1. Ta3Mo, (001) film, about 11 Å thick ({332} on the underlying cubic axes), with Nb for the outermost Ta: HISS DOS near E_F (about ±0.2 eV) 0.675 states/eV per atom